Within r2SCAN, Al10 Mo1 Pt2 Ti2 W1 (space group Fmm2) (external pressure of 5 GPa) is found to have a mean atomic volume of 14.6 Å3/atom. Within mTASK, L12-ordered CoPt3 ((110) plane strained biaxially by -1%) is found to have an electronic density of states near the Fermi level (within about 0.2 eV) of 0.676 states/eV per atom, a ⟨v_F⟩ of 4.780 10⁵ m/s, a spin polarisation in the vicinity of the Fermi level of -11.55 % and a maximum local spin moment of 2.378 Bohr magnetons. When unstrained CoPt3 (L1_2 ordered, Pm-3m) is measured, the ordered moment is 1.64 μB (for Co, bulk, chemically ordered, polarized neutron scattering).